Simulation summary

compound; symmetry; system; theory; remark; result
Ba3LaAg4; P4/mmm; -; r2SCAN; -; mean density of states in a window of roughly ±0.2 eV centred on EF 0.932 states/eV per atom
ordered GaAlSTe1.5Se0.5; P1, #1; -; MS1; doubtful: it includes the strain energy of another functional's geometry; enthalpy of mixing ΔH_mix from the Cc end members GaAlSSe2 and GaAlSTe2 10.34 meV/atom
Fr2ScAgCl6; Fm-3m; -; PET-MAD-S 1.6+D3(BJ) (machine-learned potential); -; lowest ω_opt(Γ) (< 0 if imaginary) 42.99 cm-1
BiPd9Nb2; P4/mmm, #123; -; r²SCAN+rVV10; -; mean density of states in a window of roughly ±0.4 eV centred on EF 0.659 states/eV per atom
GaAl3P2Sb2; Cm; Si substituting for P (next to 2 Al and 2 Ga), 1 in 12; HSE06; doubtful: it includes the strain energy of another functional's geometry; substitution energy E_sub 2.0 eV
TiNbNi2Zn2; P-3m1; (11-20) surface, 8.5 Å film; r²SCAN+rVV10; -; work function 4.9 eV
alpha-calcium pentafluoroaluminate; -; -; HSE06; -; Al–neighbour distance averaged over the 6 closest atoms 1.817 angstrom
Ni3Pt13; Amm2, #38; -; PBEsol; -; "unit-cell parameter a 7.683 angstrom; unit cell dimension b 7.696 angstrom; c lattice constant 7.738 angstrom"
Ba4SbS2; Cmcm, #63; (110) slab, 8.9 Å thick; PBEsol; -; work function 1.9 eV
MnCoPtGa; F-43m; -; rev-vdW-DF2; -; total magnetic moment per atom 1.3 μB/atom
BiSnAu3In4; P3m1, #156; zinc substitutional on indium (site 4 of 4), 1 out of 16; r²SCAN+SOC; doubtful: it includes the strain energy of another functional's geometry; substitution energy E_sub 0.3 eV
Ga2Ru3Mg3B; P-62m, #189; neutral boron on the ruthenium site, 27 atoms/cell; optB88-vdW; -; mean density of states in a window of roughly ±0.4 eV centred on EF 0.365 states/eV per atom
ordered Mg0.5Zn0.5O; P-4m2, #115; (100) slab, 14.6 Å thick; OFR2; -; EA 3.6 eV
tetragonal Heusler CoRh2Sb; -; copper substitutional on cobalt, 1 out of 8; optPBE-vdW; -; "mean density of states in a window of roughly ±0.4 eV centred on EF 0.742 states/eV per atom; spin polarization P close to the Fermi level -37.30 %; total spin magnetic moment of the cell 13.75 μB; highest spin moment of any atom 1.625 μB"
LiKS; P63/mmc, #194; (11-20) slab, 8.3 Å thick; HSE06; -; calculated min. direct gap 3.310 eV
CuMoZr2; Fm-3m, #225; tungsten substitutional on molybdenum, 1 out of 8; AM05; doubtful: it includes the strain energy of another functional's geometry; substitution energy E_sub 0.4 eV
Ag8Sb; I4/mmm, #139; (100) slab, 13.0 Å thick; r2SCAN; -; work function 4.1 eV
BaH4O2Br2; C2/c, #15; (001) slab, 7.6 Å thick; HSE06; -; calculated band gap 5.6 eV
PdLiKCl6; P312, #149; neutral argon interstitial defect, 27-atom supercell, elemental reference states; PBEsol; -; formation energy 0.4 eV
Pd7Fe; Fm-3m, #225; neutral palladium on the iron site, 32 atoms/cell; r2SCAN; -; "mean density of states in a window of roughly ±0.4 eV centred on EF 1.023 states/eV per atom; spin polarization P close to the Fermi level -43.87 %; total spin magnetic moment of the cell 22.02 μB; highest spin moment of any atom 3.642 μB"
Ag4SiGeSe2Te4; Cm; -; PET-OMAD-S (machine-learned potential); -; cell volume per atom 28 Å^3/atom
HfTi7C2N2; Pmm2; F substituting for N (next to 2 Hf and 4 Ti), 1 in 6; PBEsol; -; substitution energy E_sub 1.0 eV
Rh3Ti; Pm-3m, #221; -; HSEsol; -; mean density of states in a window of roughly ±0.4 eV centred on EF 0.577 states/eV per atom
AlGaMgSe2STe; P1, #1; -; SCAN+rVV10; -; cell volume per atom 26 Å^3/atom